{"formula": "ZrSeTe", "case": "sheet", "xc": "LDA", "average DOS within approximately ±0.2 eV of the Fermi level [states/eV per atom]": 0.274}
{"formula": "Pb2CGe", "sg": "P63mc", "xc": "LDA", "calculated energy gap [eV]": 0.00}
{"formula": "MoSTe", "case": "two-dimensional structure, two layers, parallel, Te over a hollow", "xc": "PBE+D3(BJ)", "lattice parameter a [Å]": 3.320, "average nearest-neighbor distance [Å]": 2.516, "thickness between the outermost atoms [Å]": 9.745, "distance between the centres of the two layers [Å]": 6.358}
{"formula": "Au2CuPdIn3Sn", "sg": "Pm", "case": "2 + 2 superlattice", "xc": "PBE", "E_form [eV atom⁻¹]": -0.21}
{"formula": "LaLuGeI2", "case": "two-dimensional structure", "xc": "PBEsol+D3(BJ)", "remark": "doubtful", "electron affinity χ [eV]": 4.36}
{"formula": "ordered In0.5Al0.25Ga0.25Sb0.5As0.5", "sg": "Pc", "case": "2 + 2 superlattice", "xc": "PBEsol", "mean atomic volume [Å³/atom]": 28.6}
{"formula": "ordered In0.5Ga0.5Sb", "sg": "C222", "xc": "rSCAN", "average DOS within approximately ±0.4 eV of the Fermi level [states/eV per atom]": 0.376}
{"formula": "MnNiAs", "sg": "Pmm2", "xc": "PBEsol", "E_form [eV atom⁻¹]": -0.22}
{"formula": "TaMoN2", "sg": "P-6m2", "xc": "PET-OMat-S (machine-learned potential)", "mean atomic volume [Å³/atom]": 10.6}
{"formula": "Mo2SSe3", "sg": "P3m1", "xc": "PBE+D3(BJ)", "calculated energy gap [eV]": 0.65}
{"formula": "ordered In0.5Al0.25Ga0.25P0.5As0.5", "sg": "P1", "case": "2 + 2 superlattice", "xc": "PBE", "mean atomic volume [Å³/atom]": 25.0}
{"formula": "YScIn", "sg": "P3m1", "case": "2 + 2 superlattice", "xc": "PBE", "E_form [eV atom⁻¹]": -0.38}
{"formula": "Ni2MnFe", "sg": "P-6m2", "case": "4 + 4 superlattice", "xc": "PBEsol", "net magnetic moment μ [μB per atom]": 0.72}
{"formula": "InAl2As2Bi", "sg": "P3m1", "xc": "BLYP", "average DOS within approximately ±0.4 eV of the Fermi level [states/eV per atom]": 0.162}
{"formula": "CoNiGe4", "sg": "P4/mmm", "xc": "PBE", "average DOS within approximately ±0.4 eV of the Fermi level [states/eV per atom]": 0.394}
{"formula": "Ba2Ag2BiAs", "sg": "P-3m1", "case": "2 + 2 superlattice", "xc": "PET-MAD-S 1.6 (machine-learned potential)", "bulk modulus B0 [GPa]": 41}
{"formula": "PtAu", "sg": "Cmmm", "case": "3 + 3 superlattice", "xc": "PBE", "mean atomic volume [Å³/atom]": 17.0}
{"formula": "TiSe2", "case": "two-dimensional structure", "xc": "r2SCAN", "remark": "doubtful", "workfunction [eV]": 5.40}
{"formula": "ordered Na0.5Li0.5Ta0.5Nb0.5O3", "sg": "R3", "case": "1 + 1 superlattice", "xc": "r2SCAN", "harmonic average of the effective mass of holes over crystal directions [mₑ]": 2.850}
{"formula": "FeCoPdNi", "sg": "Pmmm", "xc": "SevenNet-l3i5 (machine-learned potential)", "mean atomic volume [Å³/atom]": 12.3}
{"formula": "La3Lu", "sg": "Imm2", "xc": "r2SCAN+SOC", "remark": "doubtful: it includes the strain energy of another functional's geometry", "E_form [eV atom⁻¹]": 0.04}
{"formula": "CoPdNi2", "sg": "P2/m", "xc": "PET-OMat-S (machine-learned potential)", "bulk modulus B0 [GPa]": 175}
{"formula": "SnPtSe2S2", "sg": "P2/m", "case": "4 + 4 superlattice", "xc": "rev-vdW-DF2", "ρ [g/cc]": 6.610, "average nearest-neighbor distance [Å]": 2.497, "lattice parameter a [Å]": 6.433, "unit cell dimension b [Å]": 3.725, "lattice constant c [Å]": 22.48, "conventional unit-cell parameter β [°]": 91.33}
{"formula": "WSSe", "case": "sheet, two layers, turned 180°, Se over a hollow", "xc": "LDA", "remark": "doubtful", "E_vac − E_VBM [eV]": 5.92}
{"formula": "GaSc2N3", "sg": "P-3m1", "xc": "PBE", "E_form [eV atom⁻¹]": -1.27}
{"formula": "NbSe2", "case": "two-dimensional structure, two layers, turned 180°, Se over Nb", "xc": "SCAN", "workfunction [eV]": 5.67}
{"formula": "ordered Ta0.5Nb0.5Sb2", "sg": "P2/m", "case": "1 + 1 superlattice", "xc": "WC", "E_form [eV atom⁻¹]": -0.20}
{"formula": "ordered Mg0.5Zn0.5Se", "sg": "Pca2_1", "case": "2 + 2 superlattice", "xc": "PET-OMat-S (machine-learned potential)", "mean atomic volume [Å³/atom]": 25.3}
{"formula": "AgCuNiSn", "sg": "Pm", "xc": "PBEsol", "E_form [eV atom⁻¹]": 0.01}
{"formula": "WS2", "case": "two-dimensional structure", "xc": "LDA", "E_form [eV atom⁻¹]": -1.00}
{"formula": "RuPtNi2Si4", "sg": "Pm", "case": "1 + 1 superlattice", "xc": "PET-OMat-S (machine-learned potential)", "bulk modulus B0 [GPa]": 175}
{"formula": "Sc2In2AlGaN6", "sg": "Cm", "case": "1 + 1 superlattice", "xc": "PET-OMat-S (machine-learned potential)", "bulk modulus B0 [GPa]": 142}